First-principles data

* Ge7C (P-43m): GFN1-xTB (tight binding) electronic density of states near the Fermi level (within about 0.2 eV) 0.093 states/eV per atom, Hill-averaged shear modulus GH 36.43 GPa, isotropic Young's modulus in the Voigt–Reuss–Hill (VRH) scheme 95.48 GPa, elastic stiffness coefficient c11 125.3 GPa, elastic stiffness coefficient c12 63.18 GPa, elastic stiffness coefficient c44 40.51 GPa